First-principles data

Cd2SeTe in R3m, +2% biaxial strain in the (0001) plane
functional: GLLB-SC
calculated band-gap energy: 0.90 eV

CaTi2O4-type magnesium aluminium oxide
functional: PBE+D3(BJ)
calculated band-gap energy: 5.19 eV

Au$_{2}$Bi$_{2}$PNCl$_{2}$ in R3m, at 4.5 GPa
functional: vdW-DF-C09
calculated band-gap energy: 0.00 eV

low quartz (silicon(IV) oxide)
functional: B3LYP
calculated band-gap energy: 7.95 eV
expt.: band gap 9.0 eV (quartz, approximate)